{"compound": "tetragonal (P42/nmc) ZrO2 with Sm on 18.8% of the cation sites and compensating vacancies on 4.69% of the O sites", "system": "stress-free, one quasi-random Zr26Sm6O61 cell", "method": "GGA-PBEsol", "remark": "the same calculation in r2SCAN+rVV10 missed its lab check; the tetragonal cell is distorted, and is tetragonal only on average; the cell is held, and may deform if free; nearer to cubic than to tetragonal", "mean static permittivity (at fixed strain)": 40.1, "lowest principal static permittivity (at fixed strain)": 35.0, "middle principal static permittivity (at fixed strain)": 40.3, "highest principal static permittivity (at fixed strain)": 44.9}
{"compound": "Gd-doped monoclinic HfO2 (P21/c) with Gd on 6.25% of cation sites and charge-compensating vacancies on 1.56% of O sites", "system": "stress-free, one quasi-random Hf30Gd2O63 cell", "method": "LDA", "mean static permittivity (at fixed strain)": 17.2, "lowest principal static permittivity (at fixed strain)": 14.4, "middle principal static permittivity (at fixed strain)": 17.7, "highest principal static permittivity (at fixed strain)": 19.5}
{"compound": "W-doped monoclinic Hf0.5Zr0.5O2 (P21/c) with 6.25% of cation sites doped and charge-compensating cation vacancies on 3.12% of cation sites", "system": "stress-free, one quasi-random Zr15Hf14W2O64 cell", "method": "r2SCAN+rVV10", "mean static permittivity (at fixed strain)": 19.6, "lowest principal static permittivity (at fixed strain)": 15.9, "middle principal static permittivity (at fixed strain)": 20.9, "highest principal static permittivity (at fixed strain)": 22.0}
{"compound": "polar o-HfO2 with 6.25% of the cations replaced by Gd and 1.56% of the O sites left vacant as compensation", "system": "(111) film at +1% biaxial strain, one quasi-random Hf30Gd2O63 cell", "method": "GGA-PBEsol", "remark": "not checked against measurements", "mean static permittivity (at fixed strain)": 23.8, "static permittivity normal to the film (at fixed strain)": 22.8, "mean optical permittivity": 5.08, "static permittivity along the long axis a (at fixed strain)": 20.7, "static permittivity along b (at fixed strain)": 25.7, "static permittivity along the polar axis c (at fixed strain)": 25.0}
{"compound": "P21/c monoclinic phase of ZrO2 with Al dopants on 12.5% of cation sites and Mo co-dopants on 6.25%", "system": "stress-free, one quasi-random Zr26Al4Mo2O64 cell", "method": "LDA", "mean static permittivity (at fixed strain)": 23.0, "lowest principal static permittivity (at fixed strain)": 16.5, "middle principal static permittivity (at fixed strain)": 20.9, "highest principal static permittivity (at fixed strain)": 31.7}
{"compound": "anatase TiO2 co-doped with 1 Ta on Ti and 1 N on O sites per 8 formula units", "system": "lowest arrangement found, stress-free, space group Cm, the ideal anatase cell's axes a ≤ b, single domain at 0 K and fixed strain", "method": "GGA-PBEsol", "remark": "the same calculation in r2SCAN+rVV10 missed its lab check", "mean static permittivity": 55.2, "static permittivity along a": 62.1, "static permittivity along b": 75.2, "static permittivity along c": 28.1}
{"compound": "Y-doped, O-deficient tetragonal ZrO2 (P42/nmc) with Y on 6.25% of cation sites and compensating vacancies on 1.56% of O sites", "system": "clamped to the polar phase's (111) plane at +1% biaxial strain, in its own lowest orientation, one quasi-random Zr30Y2O63 cell", "method": "GGA-PBEsol", "remark": "the same calculation in r2SCAN+rVV10 missed its lab check", "mean static permittivity (at fixed strain)": 45.8, "static permittivity normal to the film (at fixed strain, with its fourfold axis at about 55° to the film's normal)": 33.3, "lowest principal static permittivity (at fixed strain)": 21.6, "middle principal static permittivity (at fixed strain)": 42.3, "highest principal static permittivity (at fixed strain)": 73.5}
{"compound": "monoclinic (P21/c) ZrO2 with La on 12.5% of the cation sites and Ta on 12.5% of the cation sites", "system": "stress-free, one quasi-random Zr24La4Ta4O64 cell", "method": "GGA-PBEsol", "mean static permittivity (at fixed strain)": 23.3, "lowest principal static permittivity (at fixed strain)": 18.4, "middle principal static permittivity (at fixed strain)": 24.5, "highest principal static permittivity (at fixed strain)": 27.1}